Computed values

A titanium substitutional on rhodium in magnesium rhodium bismuth oxide Mg$_{2}$RhBiO$_{6}$ (space group R3) (1 in 4) was studied in PBEsol+DMFT, where its largest lasting moment of a d shell in the paramagnet equals 0.017 μB and its largest instantaneous moment of a d shell equals 1.176 μB.
Within PBEsol+DMFT, a gold substitutional on cobalt in L10 CoPt (space group P4/mmm) (1 in 16) is found to have a largest lasting moment of a d shell in the paramagnet of 1.567 μB and a largest instantaneous moment of a d shell of 1.903 μB.
the Co-Ni-Cu compound Co$_{2}$Ni$_{3}$Cu$_{2}$ (space group I4mm) was studied in PBEsol+DMFT, where its largest lasting moment of a d shell in the paramagnet equals 1.090 μB, its largest instantaneous moment of a d shell equals 1.672 μB and its mass enhancement of the quasiparticles equals 2.486.
The (0001) surface of Pt-Ni-Cu compound PtNi$_{2}$Cu$_{3}$ (space group R$\bar{3}$m) (6.3 Å film) was studied in PBEsol+DMFT, where its largest lasting moment of a d shell in the paramagnet equals 0.702 μB, its largest instantaneous moment of a d shell equals 1.020 μB and its mass enhancement of the quasiparticles equals 2.399.
Within PBEsol+DMFT, a neutral boron antisite on the silicon site in Mo$_{4}$MnB$_{2}$Si (space group Fmmm) (32-atom cell) (remark: not the ground state) is found to have a largest lasting moment of a d shell in the paramagnet of 1.942 μB and a largest instantaneous moment of a d shell of 2.583 μB.
The neutral oxygen vacancy (site 1 of 4) in ruthenium lead oxide RuPb$_{3}$O$_{6}$ (space group Cmc2$_{1}$) (40-atom cell) was studied in PBEsol+DMFT, where its largest lasting moment of a d shell in the paramagnet equals 1.687 μB and its largest instantaneous moment of a d shell equals 2.146 μB.
The (10-10) surface of FeCoNi2 (space group P-3m1) (4.3 Å film) was studied in PBEsol+DMFT, where its largest lasting moment of a d shell in the paramagnet equals 2.456 μB and its largest instantaneous moment of a d shell equals 2.707 μB.
Within PBEsol+DMFT, the (110) surface of Nb-Pd-Zn compound NbPdZn$_{2}$ (space group P4/mmm) (6.1 Å film) is found to have a largest lasting moment of a d shell in the paramagnet of 0.387 μB, a largest instantaneous moment of a d shell of 1.880 μB and a mass enhancement of the quasiparticles of 1.175.
Within PBEsol+DMFT, an aluminum substitutional on gallium in Heusler FeCo$_{2}$Ga (1 in 8) is found to have a largest lasting moment of a d shell in the paramagnet of 2.624 μB and a largest instantaneous moment of a d shell of 2.820 μB.
Within PBEsol+DMFT, LiFeW₂O₈ (space group C2/c, monoclinic) (remark: not the ground state) is found to have a largest lasting moment of a d shell in the paramagnet of 4.669 μB and a largest instantaneous moment of a d shell of 4.702 μB.
Within PBEsol+DMFT, ZrRhAs (space group F-43m) is found to have a largest lasting moment of a d shell in the paramagnet of 0.023 μB and a largest instantaneous moment of a d shell of 1.192 μB.
Within PBEsol+DMFT, the strontium vanadium nitride Sr$_{3}$VN$_{3}$ (space group Cmcm) is found to have a largest lasting moment of a d shell in the paramagnet of 0.000 μB and a largest instantaneous moment of a d shell of 1.531 μB.
Within PBEsol+DMFT, a tin substitutional on nickel (site 1 of 2) in calcium nickel oxide CaNi$_{4}$O$_{8}$ (space group R$\bar{3}$m) (1 in 8) is found to have a largest lasting moment of a d shell in the paramagnet of 1.746 μB and a largest instantaneous moment of a d shell of 1.823 μB.
A potassium substitutional on barium in barium niobium oxide Ba$_{2}$Nb$_{5}$O$_{9}$ (space group P4/mmm) (1 in 4) was studied in PBEsol+DMFT, where its largest lasting moment of a d shell in the paramagnet equals 0.137 μB and its largest instantaneous moment of a d shell equals 1.547 μB.
Within PBEsol+DMFT, a selenium substitutional on sulfur (site 2 of 3) in chromium sulfide Cr$_{5}$S$_{8}$ (space group C2/m) (1 in 16) (remark: not the ground state) is found to have a largest lasting moment of a d shell in the paramagnet of 3.131 μB and a largest instantaneous moment of a d shell of 3.374 μB.
Within PBEsol+DMFT, a chromium substitutional on copper (site 1 of 2) in monoclinic Cu$_{2}$SiS$_{3}$ (25% Cr) is found to have a largest lasting moment of a d shell in the paramagnet of 4.688 μB and a largest instantaneous moment of a d shell of 4.723 μB.
Within PBEsol+DMFT, the (110) surface of Ta-Co compound TaCo$_{8}$ (space group I4/mmm) (10.6 Å film) is found to have a largest lasting moment of a d shell in the paramagnet of 1.457 μB and a largest instantaneous moment of a d shell of 1.804 μB.
NiSi2 (space group Fm-3m) was studied in PBEsol+DMFT, where its largest lasting moment of a d shell in the paramagnet equals 0.039 μB and its largest instantaneous moment of a d shell equals 0.975 μB.
CaFeGaO4 (space group Cmcm) was studied in PBEsol+DMFT, where its largest lasting moment of a d shell in the paramagnet equals 4.689 μB and its largest instantaneous moment of a d shell equals 4.718 μB.
The (11-20) surface of Ru3PtAl4 (space group R-3m) (8.4 Å film) was studied in PBEsol+DMFT, where its largest lasting moment of a d shell in the paramagnet equals 0.127 μB, its largest instantaneous moment of a d shell equals 1.435 μB and its mass enhancement of the quasiparticles equals 1.140.
Ti$_{3}$SiO$_{8}$ (space group Cm) was studied in PBEsol+DMFT, where its largest lasting moment of a d shell in the paramagnet equals 0.037 μB and its largest instantaneous moment of a d shell equals 1.190 μB.
A palladium substitutional on rhodium in Rh-Ni-Sn compound Rh$_{2}$NiSn (space group Fm$\bar{3}$m) (1 in 16) was studied in PBEsol+DMFT, where its largest lasting moment of a d shell in the paramagnet equals 0.751 μB and its largest instantaneous moment of a d shell equals 1.152 μB.
Within PBEsol+DMFT, a silver substitutional on iridium (6-fold site) in manganese iridium germanide Mn$_{4}$Ir$_{7}$Ge$_{6}$ (space group Im$\bar{3}$m) (1 in 14) (remark: not the ground state) is found to have a largest lasting moment of a d shell in the paramagnet of 3.874 μB and a largest instantaneous moment of a d shell of 3.980 μB.
Within PBEsol+DMFT, CoS (space group P-3m1) is found to have a largest lasting moment of a d shell in the paramagnet of 0.283 μB and a largest instantaneous moment of a d shell of 1.414 μB.
Within PBEsol+DMFT, a (110)-oriented elpasolite K$_{2}$NaCrF$_{6}$ surface (5.8 Å film) is found to have a largest lasting moment of a d shell in the paramagnet of 2.922 μB and a largest instantaneous moment of a d shell of 3.005 μB.
A neutral P vacancy in CrVP2O8F2 (space group P-1) (28-atom cell) was studied in PBEsol+DMFT, where its largest lasting moment of a d shell in the paramagnet equals 1.068 μB and its largest instantaneous moment of a d shell equals 1.821 μB.
A tellurium substitutional on selenium in cesium cobalt selenide CsCo$_{2}$Se$_{2}$ (space group I4/mmm) (1 in 10) was studied in PBEsol+DMFT, where its largest lasting moment of a d shell in the paramagnet equals 0.677 μB and its largest instantaneous moment of a d shell equals 1.598 μB.
the titanium copper oxide Ti$_{3}$Cu$_{2}$O (space group P4$_{1}$32) was studied in PBEsol+DMFT, where its largest lasting moment of a d shell in the paramagnet equals 0.277 μB, its largest instantaneous moment of a d shell equals 1.646 μB and its mass enhancement of the quasiparticles equals 1.324.
Within PBEsol+DMFT, a copper substitutional on silicon (site 5 of 5) in silicon carbide (space group P3m1) (1 in 35) is found to have a largest lasting moment of a d shell in the paramagnet of 0.033 μB and a largest instantaneous moment of a d shell of 0.413 μB.
Within PBEsol+DMFT, a hydrogen substitutional on oxygen (4-fold site) in nickel copper oxide NiCu$_{3}$O$_{6}$ (space group Cmmm) (1 in 18) is found to have a largest lasting moment of a d shell in the paramagnet of 1.051 μB and a largest instantaneous moment of a d shell of 1.494 μB.
The (100) surface of W-Mn compound W$_{4}$Mn (space group I4/m) (10.3 Å film) was studied in PBEsol+DMFT, where its largest lasting moment of a d shell in the paramagnet equals 2.938 μB and its largest instantaneous moment of a d shell equals 3.293 μB.
Within PBEsol+DMFT, a zinc substitutional on aluminum in V-Al-Sn compound V$_{6}$AlSn (space group Pm$\bar{3}$) (1 in 4) is found to have a largest lasting moment of a d shell in the paramagnet of 0.490 μB and a largest instantaneous moment of a d shell of 1.969 μB.